crystal, system, method, remark, In 3d core-level binding energy shift relative to the In average in the defect-free film [eV]
InGaZnO4 in a low-density amorphous state at 4.75 g/cm³, "In atom (with a share of the trapped electrons; neighbours O at 2.15, 2.18 and 2.19 Å; nearest metal Ga at 2.77 Å; 1.6 Å from the defect) at an O vacancy (charge 0; the missing O was bonded to 1 In and 1 Ga; nearest metals In at 1.6 Å, Ga at 1.6 Å, In at 3.2 Å, Zn at 3.6 Å and Ga at 3.8 Å)", LAK ΔSCF on r2SCAN geometries, not checked against measurements; a learned potential made the glass, 0.24